DFT results

We ran DFT-r2SCAN on the interface between Ta<sub>5</sub>B<sub>6</sub> and AlGaN<sub>2</sub> (10-10) and found that its interface energy is 2.42 J/m².
We ran DFT-r2SCAN on the interface between Zn and BAs (110) and found that its interface energy is 1.01 J/m².
When Tb on InP(001) is calculated with DFT-r2SCAN, the interface energy is -3.36 J/m².
When IrO2 on c-BN(001) is calculated with DFT-r2SCAN, the interface energy is -1.37 J/m².
We ran DFT-r2SCAN on the interface between Pt<sub>2</sub>Si and Si (111), with Ga segregated at the interface and found that its interface energy is 0.49 J/m².
We ran DFT-r2SCAN on the interface between Ta and CdTe (110) and found that its interface energy is 0.95 J/m².
We ran DFT-r2SCAN on the interface between Al and SiGe (001) and found that its interface energy is 0.92 J/m².
We ran DFT-r2SCAN on the interface between TiSi and Si (001), with Sn segregated at the interface and found that its interface energy is 1.56 J/m².
We ran DFT-r2SCAN on the interface between Ti<sub>5</sub>Si<sub>3</sub> and SiGe (001) and found that its interface energy is 1.22 J/m².
We ran DFT-r2SCAN on the interface between Rh and InP (110) and found that its interface energy is -1.24 J/m².
When TaPt3 on ZnO(000-1) is calculated with DFT-r2SCAN, the interface energy is 1.52 J/m².
We ran DFT-r2SCAN on the interface between Pt<sub>7</sub>Cu and 4H-SiC (000-1) and found that its interface energy is -0.68 J/m².